Calculated properties

* Sr2Y4As3 (#164), pair: Sr Y: PET-MAD, in a cluster expansion on structures that the potential relaxed and DFT didn't (remark: or higher) complete disordering temperature (MLIP-based cluster expansion) 4000 K
* Ni2AlSi (#194), pair: Al Si: PET-OMATPES, in a cluster expansion on structures that the potential relaxed and DFT didn't (remark: or higher) complete disordering temperature (MLIP-based cluster expansion) 4000 K
* tetradymite-type Bi2Te2Se (R-3m), pair: Se Te: PET-MAD, in a cluster expansion on structures that the potential relaxed and DFT didn't (remark: or higher) complete disordering temperature (MLIP-based cluster expansion) 4000 K
* LaZn2Al2 (#139), pair: Al Zn: PET-MAD, in a cluster expansion on structures that the potential relaxed and DFT didn't (remark: or higher) complete disordering temperature (MLIP-based cluster expansion) 4000 K